Simulation summary

interstitial-type Si defect near the boundary of a SiO2 layer on Si3N4, 6.6 Å into the amorphous Si3N4 from interface 2, bonded to 4 N at charge +4, bonded to 1 H + 2 N + 1 Si at charge -2; HSE (remark: one site in one model; the defect moves or rebonds away from this site; this method missed its lab check); 29Si isotropic hyperfine interaction at the main spin-bearing atom, charge state +3 -758.7 MHz
aqueous cleavage of the In-O bond of In(OH)2(H2O)-OSn(OH)3 (a cluster model of an oxide of In, Ga, Zn or Sn, such as IGZO or ITO) by water, 3 further explicit waters, in pure water, hydrolysis; LC-ωPBE-D3(BJ)/SMD//B3LYP-D4 (remark: this method missed its lab check; the change with temperature is unreliable; the metal has fewer neighbors than in many solids, so may react far more easily than its film; the metal may hold too few waters; ωB97M-V's barriers on metals are below measured ones; forms with a further bridge, which can be much lower, were left out); log10 of the pseudo-first-order Eyring rate constant per bond in s⁻¹ at 80 °C in pure water 7.3; log10 of the pseudo-first-order Eyring rate constant per bond in s⁻¹ at 160 °C in pure water 8.0
reaction Ta(N(CH3)2)4(NH2)* + H* → Ta(N(CH3)2)3(NH2)* + HN(CH3)2* on N-terminated ε-TaN(10-11); optB88-vdW//rev-vdW-DF2 (remark: the same calculation in rev-vdW-DF2 missed its lab check; a much lower path may exist); E_a relative to separately adsorbed reactants 2.91 eV
H/Ge(100)-(2×1) at 1 ML coverage (one H on each dimerized Ge), loss peak (mostly the Ge-H stretch of GeH bonded to three Ge) in the infrared difference spectrum (after less before, reacting groups only, field normal to the surface, 20 cm-1 line width) of the step Ge-H* + SiMe3(NMe2) → Ge-SiMe3* + HNMe2, 1.3 nm² cell; r2SCAN+rVV10 (remark: not checked against measurements; this method's intensities are noisy on Si and Ge, and weak ones by twofold or more; the product may have lower forms); IR band strength lost per cell, taken as that of one line with the same peak amplitude 28 km/mol
gas-phase fragmentation of precursor ion [InBr3(CO)]⁻ (a loose complex) to product ion [InBr2(CO)]⁻ by neutral loss of Br; ωB97M-V//ωB97X-D3(BJ) (remark: not checked against measurements); E_diss at 0 K 2.21 eV
amorphous Ga-Zn-O with Ga:Zn = 1:2, Ga atom (with a share of the trapped electrons; neighbours O at 1.88, 1.90 and 1.97 Å; nearest metal Zn at 2.39 Å; 3.44 Å from the defect) at an O vacancy holding one H (charge -1; as H on metal; the missing O was bonded to 2 Ga and 2 Zn; nearest metals Ga at 1.8 Å, Zn at 2.6 Å, Zn at 2.8 Å, Zn at 3.3 Å and Zn at 3.4 Å); LAK ΔSCF on r2SCAN geometries (remark: not checked against measurements; a learned potential made the glass; metals trap two of the electrons, and in HSE06 such forms are almost never as stable as charge +1; includes a lasting rearrangement of the glass; without the cell's charged background, about 0.2 eV higher per unit of positive charge); Ga 2p chemical shift in binding energy, referenced to the average of all Ga sites in the defect-free film -0.73 eV
the gas-phase dissociation InMe3(PH3) → InMe3 + PH3; r2SCAN-D4//ωB97X-D3(BJ) (remark: not checked against measurements); dissociation energy at 0 K 0.32 eV
Si(100)-(2×1), with one F on each dimer atom, etch step (*Ge)2SiF2 + HF(g) → (*Ge)SiF3 + *GeH (HF breaking the Si-Ge back bond; once the site has reacted with 1 F2; Ge in place of two of the site's Si neighbours), 1.18 nm² cell; transition-state theory on r2SCAN+rVV10 (remark: this method missed its lab check on barriers); base-10 logarithm of the forward rate per unoccupied site in s⁻¹, from the gas at 1 Torr, 25 °C -12.0; base-10 logarithm of the forward rate per unoccupied site in s⁻¹, from the gas at 1 Torr, 250 °C -5.7; base-10 logarithm of the forward rate per unoccupied site in s⁻¹, from the gas at 1 Torr, 600 °C -2.3; log10 k_ads→TS (s⁻¹) at 25 °C, adsorbed state as reactant -7.9; log10 k_ads→TS (s⁻¹) at 250 °C, adsorbed state as reactant 0.7; log10 k_ads→TS (s⁻¹) at 600 °C, adsorbed state as reactant 5.2
gaseous Si(iPr)4, name: tetraisopropylsilane; binary-encounter-Bethe (BEB) theory on Hartree-Fock orbitals with an ωB97M-V threshold (remark: not checked against measurements); maximum total ionisation cross section by electron impact 36.1 Å²; electron kinetic energy at the ionisation cross-section peak (E_peak) 73 eV
a-HfO2 with an OH site density of 6.7 sites/nm², reaction O-H* + HfCp(NMe2)3 → O-Hf(C5H5)(NMe2)2* + HNMe2 (HfCp(NMe2)3 = (cyclopentadienyl)tris(dimethylamido)hafnium) at a full inhibitor layer of benzenethiol (bound by PhSH + OH* → C6H5S* + H2O; 4.2 per nm²), 1.19 nm² cell; r2SCAN+rVV10 (remark: a surface atom is drawn up, over an unknown barrier; an unconfirmed saddle; one patch of a glass that a learned potential made); TS bond length of the reacting H–N pair 1.72 Å; TS bond length of the reacting Hf–O pair 2.55 Å; TS bond length of the reacting O–H pair 1.05 Å; TS bond length of the reacting Hf–N pair 2.22 Å
gas-phase ligand exchange Mo(N(CH3)2)4 + SiH2Cl2 → Mo(N(CH3)2)3Cl + SiH2ClN(CH3)2; transition-state theory with Eckart tunneling on PBE0-D3(BJ)//ωB97X-D3(BJ) (remark: not checked against measurements); log10 rate constant (cm3 molecule-1 s-1, 100 °C, high-P limit) -20.1; log10 rate constant (cm3 molecule-1 s-1, 200 °C, high-P limit) -19.1; log10 rate constant (cm3 molecule-1 s-1, 300 °C, high-P limit) -18.4; log10 rate constant (cm3 molecule-1 s-1, 400 °C, high-P limit) -17.9
bare Ru(0001), C atom (in C2H5; bonded to 3 H and C; one of 2 alike) of the adsorbed product of the step ZnEt* → Zn* + Et* (earlier: ZnEt2 dissociates at its bond to Et), coverage 0.99 per nm²; r2SCAN on r2SCAN+rVV10 geometries (remark: the product may have lower forms); Q_Bader of C (ground state) -0.01 e; Bader charge on C in the core-hole state, including the charge of the hole -1.07 e; adsorbate Bader electron gain in the core-hole state (overstates charge transfer) 0.64
gaseous PBr3, name: phosphorus tribromide; CCSD(T)//ωB97X-D3(BJ) (remark: not checked against measurements); IE_ad 9.37 eV; electron affinity (vertical) 0.30 eV; EA (adiabatic) 1.67 eV; vertical photodetachment energy of the anion 3.51 eV
isolated neutral Ba–Pb atom pair, lowest electronic state found, positive if the Pb end is positive; scalar-relativistic r2SCAN; electric dipole moment μ(r = 0.4 Å) -4.62 D; electric dipole moment μ(r = 0.45 Å) -5.40 D; electric dipole moment μ(r = 0.5 Å) -4.42 D; electric dipole moment μ(r = 0.6 Å) -1.67 D; electric dipole moment μ(r = 0.7 Å) -0.34 D; electric dipole moment μ(r = 0.8 Å) 0.89 D
Rh(s) growth from the gas-phase reactants Rh(CH2CHCH2)3 + 18 H2O with 9 CO2 and 51/2 H2 as gaseous by-products; ωB97M-V with measured sublimation enthalpies (remark: this method missed its lab check); reaction enthalpy at 298 K 5.95 eV
second transition state in the aqueous cleavage of the Sb-O bond of Sb(OH)2-OSb(OH)2 (a cluster model of the native oxide of a III-V compound of Sb) by water, 3 further explicit waters, in pure water, associative path; at this point: H transfer; B3LYP-D4/C-PCM; Sb–O(leaving group) distance 2.177 Å; magnitude of the imaginary vibrational frequency 751 cm-1